Crystal, Symmetry, Functional, Result
YbN2H4, "I4_1/amd, tetragonal", r2SCAN meta-GGA, "electrons per atom (filled shells, Yb 5d) 0.9; band centre from the Fermi level (filled shells, Yb 5d) -6.14 eV; electrons per atom (filled shells, Yb 4f) 13.8; band centre from the Fermi level (filled shells, Yb 4f) -0.30 eV; electrons per atom (filled shells, N 2p) 4.3; band centre from the Fermi level (filled shells, N 2p) -6.71 eV"
W2La2C3, "P2_1/c, monoclinic", r2SCAN meta-GGA, nearest neighbours (W–C) 1.97 Å; nearest neighbours (La–C) 2.62 Å
Sn4CuPd3La2, "P-4m2, tetragonal", r2SCAN meta-GGA, states at the Fermi level 0.44 per eV per atom
Cu3WSe4, P-43m, r2SCAN meta-GGA, mean Bader basin volume (Cu) 14.4 Å³; mean Bader basin volume (W) 16.0 Å³; mean Bader basin volume (Se) 29.8 Å³
Np2Ba3O7, "I4/mmm, tetragonal", r2SCAN meta-GGA, hole mass (in the ab plane) 3.0 m_e; hole mass (along c) 11 m_e
K2SrPbO4, P2/m, r2SCAN meta-GGA, nearest neighbours (Pb–O) 2.15 Å; nearest neighbours (Sr–O) 2.49 Å; nearest neighbours (K–O) 2.69 Å
YMg2Au2Ga2, R-3m, r2SCAN meta-GGA, nearest neighbours (Au–Ga) 2.58 Å; nearest neighbours (Mg–Au) 2.83 Å; nearest neighbours (Y–Ga) 3.09 Å
CrY6Si2S14, "P1, triclinic", r2SCAN meta-GGA, mean Bader charge (Y) 2.05 e; mean Bader charge (Cr) 1.20 e; mean Bader charge (Si) 2.72 e; mean Bader charge (S) -1.35 e
LaNi4Al6, P-6m2, r2SCAN meta-GGA, states at the Fermi level 0.49 per eV per atom
CoHf2P, "P2_1/m, monoclinic", r2SCAN meta-GGA, energy of formation -0.92 eV/atom
Ba2InGe3, Cm, r2SCAN meta-GGA, reflectance (450 nm) 43 %; reflectance (550 nm) 42 %; reflectance (633 nm) 41 %; reflectance (650 nm) 41 %
LaPt2ZnGa, I-4m2, r2SCAN meta-GGA, energy of formation -0.96 eV/atom